Computed values

[r²SCAN] Cd2BeO3 (space group Cmc21), neutral O vacancy, O-rich: E_form = 3.06 eV
[r²SCAN] CaNi7O12 (space group Im-3), neutral O vacancy (V_{O}), O-rich limit: E_form = 1.92 eV
[r2SCAN+rVV10] CdIn2Ga2P4Se (space group R3m), neutral Se vacancy (V_{Se}), Se-rich limit: E_form = 2.32 eV
[r²SCAN] Fe2Pt3Al (space group P4/mmm), neutral Fe vacancy (V_{Fe}), Fe-rich limit: E_form = 1.26 eV
[r2SCAN+rVV10] HfGeSe3 (space group Pnma), neutral Se vacancy (V_{Se}), Se-rich limit: E_form = 2.82 eV
[r2SCAN+U] MoP2O7 (space group C2), neutral Mo vacancy (V_{Mo}), Mo-rich limit: E_form = 10.24 eV
[r²SCAN] inverse spinel Zn2SnO4 (space group Imma), neutral Zn vacancy (V_{Zn}), Zn-rich limit: E_form = 5.69 eV
[r²SCAN] Li2CdGeS4 (space group Pmn21), neutral Cd vacancy, Cd-rich: E_form = 3.81 eV
[r²SCAN] BiInS2 (space group R-3m), neutral S vacancy (V_{S}), S-rich limit: E_form = 1.60 eV
[r²SCAN] Gd3Si2O8Br (space group Ima2), neutral Si vacancy, Si-rich: E_form = 12.50 eV
[r2SCAN+rVV10] GeSiTe3 (space group P-31m), neutral Te vacancy (V_{Te}), Te-rich limit: E_form = 1.48 eV
[r²SCAN] CuAu-I ordered In0.5Ga0.5As (space group P-4m2), neutral In vacancy (V_{In}), In-rich limit: E_form = 3.53 eV
[r²SCAN] Zn3Se2S (space group Cc), neutral Zn vacancy (V_{Zn}), Zn-rich limit: E_form = 3.92 eV
[r2SCAN+rVV10] GeMo4S8 (space group F-43m), neutral Mo vacancy, Mo-rich: E_form = 2.40 eV
[r2SCAN+U] Li4Mn3Ti5O16 (space group Pm), neutral O vacancy (V_{O}), O-rich limit: E_form = 3.51 eV
[r²SCAN] stannite Cu2CdSnSe4, neutral Se vacancy (V_{Se}), Se-rich limit: E_form = 1.88 eV